DFT results

r²SCAN+rVV10 run on chalcopyrite AGSe finished: calculated band gap = 0.84 eV [lab value: band gap = 1.83 eV (chalcopyrite, 300 K)]
r2SCAN run on CeYSb2 [R-3m] (remark: the magnetic order is undecided) finished: largest atomic moment = 1.02 μB, magnetisation = 0.00 T, size of the spin polarisation at Fermi level = 0.00 %
r²SCAN+rVV10 run on MoGa6Al7Sb6As7N [R3] (remark: the magnetic order is undecided) finished: net magnetic moment = 0.11 μB per atom
band alignment in G0W0 (on r²SCAN's bands) run on GeAs2O7 [P21/c], (100) surface, atoms: as cut finished: ionisation energy by G0W0 = 10.58 eV, electron affinity by G0W0 = 4.58 eV
r²SCAN+rVV10 run on Mg₅InAl₉Te₂₀ [I4̄, tetragonal], (100) face finished: surface energy = 0.58 J/m²
r2SCAN run on yttrium sesquiselenide [C2/m, monoclinic] finished: density = 4.76 g/cm³, energy above competing phases = -90 meV/atom, cohesive energy = 5.36 eV/atom [lab value: Y2Se3 (Fddd): density = 5.13 g/cm³]
HSE06 run on CaMgSbCl [R3̄m, rhombohedral] finished: complexity factor of the holes in HSE06 = 2.3, hole mass in HSE06, in the lightest direction = 0.32 mₑ, hole mass in HSE06, in the heaviest direction = 37.66 mₑ, least vertical distance from the holes' band to the next, near its edge, in HSE06 = 0.29 eV, assured complexity factor of the holes in HSE06 = 2.3, assured density-of-states mass of the holes in HSE06 = 0.81 mₑ
r2SCAN run on MgZnZrSiN₄ [Pc, monoclinic] finished: density = 4.55 g/cm³, energy above competing phases = 102 meV/atom, cohesive energy = 5.27 eV/atom